Computed values

We ran r2SCAN on TiIrBe<sub>2</sub> (space group Fm-3m, no. 225) and found that its theoretical density is 9.47 g/cm³, its crystal binding energy relative to isolated atoms is 5.45 eV atom⁻¹ and its density of states at the Fermi energy is 0.304 per eV per atom.
We ran r2SCAN on the (111) surface plane of NaBi<sub>2</sub>TaO<sub>6</sub> (space group Pa-3, no. 205) (remark: perhaps lowered by a distortion) and found that its γ<sub>surf</sub> is 0.8 J m-2.
When CsNaCaI<sub>4</sub> (space group Pnma, no. 62) is calculated with r2SCAN, the modulus of rigidity (G) is 6 GPa and the modulus of elasticity in tension is 16 GPa.
When rocksalt magnesium selenide is calculated with HSE06, the theoretical bandgap energy is 2.7 eV. In experiments on MgSe (zincblende, F-43m), the band gap is 4.0 eV.
We ran G0W0 from r2SCAN on Sc<sub>3</sub>Pt<sub>4</sub>Zn (space group P4/mmm, no. 123) and found that its τ<sub>e</sub> at 2 eV (G₀W₀) is 6.5 fs, its G0W0 electron inelastic scattering length at 2 eV is 1.4 nm, its G0W0 electron inelastic scattering length at 5 eV is 0.6 nm, its quasihole lifetime at 2 eV from one-shot GW is 7.7 fs and its G0W0 hole inelastic mean free path at 2 eV is 4.6 nm.
When Li<sub>5</sub>B<sub>6</sub>C<sub>6</sub> (space group P-31m, no. 162) (spin-orbit: if heavy) is calculated with r2SCAN with the coupling to phonons, the linear specific heat coefficient γ<sub>el</sub> (r2SCAN, incl. any SOC correction) is 15.95 mJ/(mol K²).
We ran HSE06 on ZnInGaGeAs4 (space group I-4) and found that its theoretical bandgap energy is 0.9 eV.
We ran r2SCAN on CaAl2SiS6 (space group Cmce) and found that its theoretical density is 2.28 g/cm³ and its crystal binding energy relative to isolated atoms is 4.51 eV atom⁻¹.
We ran r2SCAN on the (010) surface plane of CuB6Se2 (space group C2/c) (remark: may be polar) and found that its γ<sub>surf</sub> is 0.5 J m-2.
We ran HSE06 on NiPtO<sub>3</sub> (space group R3c, no. 161) (temperature: 300) and found that its four-phonon scattering fraction for heat-carrying phonons at 300 K (BTE, HSE06) is 2.4 % and its Λ at κ<sub>cum</sub>/κ<sub>L</sub> = 0.5 (HSE06 phonon BTE, 300 K) is 232.7 nm.
When strontium monoaluminate (SrAl<sub>2</sub>O<sub>4</sub>) (space group C2, no. 5) is calculated with r2SCAN, the clamped-ion dielectric permittivity ε(∞) is 2.75, the lowest optical phonon frequency at Γ is 73 cm⁻¹ and the ω<sub>max</sub>(Γ) with LO–TO splitting is 946 cm⁻¹.
We ran Eliashberg theory (on r2SCAN's linear response, with PBEsol's spin-orbit correction) on LuZrHgTl5 (space group P4/mmm) (spin-orbit: if heavy) and found that its intrinsic coherence length ξ<sub>0</sub> (r²SCAN, SOC-corrected where applicable) is 153 nm, its relative spread of the superconducting gap over the Fermi surface (r2SCAN, with any SOC correction) is 27 % and its λ<sub>ep</sub>⟨(ħω)²⟩ is 51 meV².